Computed values

Formula & Symmetry & Method & Remark & Energy of mixing from Sr2AlTaO6 and Pb2AlTaO6 in the Fm-3m structure [meV/atom] \\
\hline
cubic SrPbAlTaO$_6$ & F$\bar{4}$3m, no. 216 & LDA & doubtful: it includes the strain energy of another functional's geometry & 0.163 \\